Hf2Ag (I4/mmm), Si at infinite dilution | DFT (r2SCAN) (remark: it replaces Ag; with a chemical potential of -0.32 eV for the replaced atom) | solution energy E_sol (elemental solute reference): -0.89 eV
FeCr2Te4(001) (C2/m), half a layer of Cr termination above Te | DFT (r2SCAN) | averaged surface energy E_surf: 0.69 J m⁻² | mean direction-averaged surface stress (tensile positive): 0.4 N/m
TaAs2(001) (C2/m), As termination above Ta | DFT (r2SCAN) | vacuum work function: 5.1 eV
LiC2O2 (C2/m), interstitial H, in the growth that favours it most | r²SCAN with HSE06 band edges | formation energy at the VBM for charge state +1: -0.02 eV | formation energy at the VBM for charge state 0: 2.35 eV | formation energy at the VBM for charge state -1: 4.07 eV
Ca2TiSnSi2O10 (P-1), P on Si's site | r²SCAN with HSE06 band edges (remark: further charges may be stable) | unpaired-spin count for q = +1: 0.00 | unpaired-spin count for q = 0: 1
GeTe1−xSex (x = 0.244) (R3m), randomly mixed alloy | hybrid DFT (HSE06) | energy of the lowest conduction band near the k-point (0.37, 0, 0.44) above the valence-band top: 0.98 eV
ZrSiO4 (I41/amd), hydrogen interstitial | DD-RSH-CAM | (+/-) level relative to the valence band maximum: 5.87 eV | (+/-) level's depth below the conduction band minimum: 2.14 eV
2H-MoSeS (P63mc), sulfur-site vacancy | hybrid DFT (HSE06) | (0/-) level relative to the valence band maximum: 0.96 eV | (0/-) level's depth below the conduction band minimum: 0.40 eV
NaCa2Si3O8(OH) (P-1), Mg on Na's site, in the growth that favours it most | r²SCAN with HSE06 band edges (remark: further charges may be stable) | formation energy at the VBM for charge state +1: -1.82 eV | formation energy at the VBM for charge state -1: 10.40 eV
FeB-type YNi(001), YNi termination above YNi | DFT (r2SCAN) | surface energy: 1.3 J m⁻²
CdxSn1−xSe (x = 0.75) (P63mc), randomly mixed alloy | hybrid DFT (HSE06) (remark: The cell didn't keep the structure that is given, since its atoms moved up to 1.1 Å from their sites, so its values are those of a distorted form) | theoretical E_gap: 1.4 eV
LiInMo3O8 (P3m1), Mo vacancy, in the growth that favours it most | r²SCAN with HSE06 band edges | formation energy (E_F = E_g/2): 2.09 eV
Bi2S6O21 (P-1), O vacancy, site 2i at 0.27 0.72 0.44, in the growth that favours it most | r²SCAN+rVV10 with HSE06 band edges (remark: further charges may be stable) | formation energy (E_F = E_g/2): 0.73 eV
AgZn2InS4 (I-42m), sulfur-site vacancy, optimal growth conditions for forming the defect | r²SCAN with HSE06 band edges | formation energy (E_F = E_g/2): 1.86 eV
TlGeS2 (Pnma), substitutional nitrogen impurity at the sulfur site, 8d site (0.16, 0.5, 0.65), growth conditions most favorable to the defect | r²SCAN+rVV10 with HSE06 band edges | formation energy (E_F = E_g/2): 1.97 eV
AgHgPS4 (Pc), (001) surface, ending in half a plane of Hg over S, from the bulk band edges | hybrid DFT (HSE06) | E_vac − E_CBM: 3.9 eV
Ni4Pt (I4/m), (110) surface, ending in Ni over Ni and Pt | DFT (r2SCAN) | average surface stress (f_xx + f_yy)/2 (positive in tension): 1.2 N/m
La3N2 (P-3m1) | r²SCAN+rVV10 | formation energy: -1.3 eV/atom
Hf0.65Zr0.35Se3 (P21/m), random alloy | r²SCAN+rVV10 | formation energy: -1.2 eV/atom
SiC (F-43m), He migration by the interstitial mechanism, 3C, charge 0 | DFT (r2SCAN) | E_mig for 3D diffusion: 1.57 eV
Y5Sn3 (P63/mcm), Si at infinite dilution | DFT (r2SCAN) (remark: it replaces Sn) | heat of solution ΔH_sol at the solubility limit: 0.17 eV | misfit volume ΔV: -10.4 Å³ per solute atom
gamma-Si3N4 (Fd-3m), Cr on Si's site, site 8a at 0.12 0.12 0.12 | r²SCAN with HSE06 band edges | no-phonon line energy for hole trapping by the defect in charge state -1: 3.35 eV | E_rel (h⁺ capture at q = -1): 0.68 eV | mean phonon energy E_ph for capture of a hole by the -1 charge state: 100 meV | lower bound on the Huang–Rhys factor S for hole capture in charge state -1: 6.9 | ΔE_b (classical, nonradiative hole capture, q = -1): 2.59 eV | emission peak energy for radiative hole capture in charge state -1: 2.66 eV
Sr2Ru7O18 (P-1) | DFT (r2SCAN) | magnetic moment per atom: 0.0 μB/atom
CdI2-type CoBr2(10-11), half a layer of Co termination above Br | r²SCAN+U+rVV10 | Co surface-atom displacement along the outward normal, referenced to the slab center: -2.05 angstrom
ZnSiAsP (I212121), phosphorus-site vacancy | r²SCAN with HSE06 band edges | unpaired-spin count for q = +1: 0.00 | unpaired-spin count for q = 0: 1 | unpaired-spin count for q = -1: 0.00
CaTiTeO6 (P312), interstitial H, in the growth that favours it most | r²SCAN with HSE06 band edges | formation energy (E_F = E_g/2): -0.33 eV
GaAs, pair made of a substitutional silicon impurity at the arsenic site and a substitutional copper impurity at the gallium site | DFT (r2SCAN) (remark: Cu_Ga–Si_As can rearrange into a lower defect) | minimum energy found with respect to the nearest pair for charge -3 and defect–defect distance 4.7 Å: -0.42 eV
Cu2C5NH4SCl(010) (Pc), Cl termination above Cu and Cu | DFT (r2SCAN) | theoretical electronic band gap of the surface: 1.48 eV
BiPtTe (P213), (110) surface, ending in half a plane of Te over BiPt2Te | r²SCAN+rVV10 | surface energy: 0.8 J m⁻²
A15 Zr3Sn(100), Zr2Sn termination above Zr | DFT (r2SCAN) | vacuum work function: 3.7 eV
CaNb3O8(010) (Cm), CaNb3O8 termination above CaNb3O8 | DFT (r2SCAN) | Nb surface-atom displacement along the outward normal, referenced to the slab center: -0.08 angstrom | Ca surface-atom displacement along the outward normal, referenced to the slab center: 0.26 angstrom
CaCoNiSi2(101) (I-4m2), half a layer of Ca termination above Ni | DFT (r2SCAN) | vacuum work function: 2.8 eV